Simulation summary

Within r2SCAN, B on C's site near the interface of SiO2 on the polar faces of 4H-SiC (1.3 Å into the 4H-SiC from interface 1, the Si face, (0001), of 4H-SiC against SiO2, at a site bonded to 4 Si) (remark: one site in one model; the same calculation in HSE06 missed its lab check) is found to have a transition level above valence band of 4H-SiC (0/-1) of 0.42 eV.